{"compound": "CoCdOS", "space_group": "P4/nmm", "method": "PBEsol", "enthalpy of formation [eV per atom]": -0.53}
{"compound": "MnFeCo16", "space_group": "C2/m", "method": "HSE06", "remark": "doubtful: it includes the strain energy of another functional's geometry", "enthalpy of formation [eV per atom]": -0.16}
{"compound": "TiFeAs", "space_group": "P-62m", "method": "PBEsol", "enthalpy of formation [eV per atom]": -0.33}
{"compound": "MoWS4", "space_group": "Amm2", "method": "LDA", "enthalpy of formation [eV per atom]": -1.15}